low-density a-InGaZnO4 model with ρ = 5.24 g·cm⁻³, O atom (bonded to 2 In and 1 Ga at 1.82 to 2.18 Å), defect-free quenched configuration #4 / LAK on r2SCAN geometries (remark: such values missed their lab check; a learned potential made the glass; the sign means little, as η is near 1) / ¹⁷O quadrupolar coupling constant C_Q: 4.54 MHz